DFT results

Within DFT-PBE, a Mg-for-Sc substitution (Mg_Sc) in ScAlSb₂ (R3m, #160) (1 in 7) is found to have a length of lattice vector a of 4.431 Å, a c-axis length of 23.29 Å, a ⟨d⟩ from the doped site to its 4 NNs of 2.850 Å and a ΔV_atom/V_atom of -0.528 %.
Within DFT-r2SCAN, Al₆As (R-3m, #166) (remark: doubtful: the average over energy may be far from the value at the Fermi level itself, and can even change the other way) is found to have a D(E) averaged from about 0.4 eV below to about 0.4 eV above EF of 0.318 states/eV per atom.
The neutral Ba vacancy (V_Ba) in BaPbSO₆ (F-43m, #216) (36-atom cell) was studied in AM05 (remark: doubtful: the average over energy may be far from the value at the Fermi level itself, and can even change the other way), where its D(E) averaged from about 0.4 eV below to about 0.4 eV above EF equals 0.877 states/eV per atom.
Within PBE+D3, the wurtzite gallium(III) antimonide (11-20) surface (10.7 Å film) is found to have an IP of 4.59 eV. As measured, GaSb (F-43m) has an ionisation energy of 4.8 eV (photoemission threshold).
Within DFT-PBEsol, the YScN₂ (110) surface (P4/mmm, #123) (9.4 Å film) is found to have an IP of 3.18 eV.
Within DFT-PBEsol, Ag₅CuSn₂ (Pm, #6) is found to have a D(E) averaged from about 0.4 eV below to about 0.4 eV above EF of 0.263 states/eV per atom.
Within DFT-PBEsol, alpha-nickel sulphide (P6₃/mmc, #194) is found to have a D(E) averaged from about 0.2 eV below to about 0.2 eV above EF of 0.621 states/eV per atom and an average vF of 3.549 10⁵ m/s.
Within DFT-PBEsol, the PtAgCuZn (110) surface (Pmm2, #25) (11.2 Å film) is found to have a D(E) averaged from about 0.2 eV below to about 0.2 eV above EF of 0.382 states/eV per atom.